RPBE ΔSCF on r2SCAN+rVV10 geometries gives an N atom (bonded to H and 2 C, and to Co of the surface) of intact adsorbed HNMe2 on clean Co(0001) (surface coverage 1.19 nm⁻²) (remark: its lab check passed, but had no case like this) a core-level N 1s binding energy (from the Fermi level, calibrated to one measured line) of 399.87 eV. PBEsol ΔSCF on r2SCAN+rVV10 geometries predicts that an N atom (in a molecule with no bond to the surface; bonded to 2 C and Zr; accepting an H bond from O; one of 3 alike) of intact adsorbed ZrCp(NMe2)3 on hydroxylated α-Al2O3(0001), with 15.3 bridging OH per nm² (coverage 0.73 per nm²) (remark: its lab check passed, but had no case like this) has a core-level N 1s binding energy (from the vacuum level of the adsorbate-free surface, calibrated to one measured line) of 402.01 eV.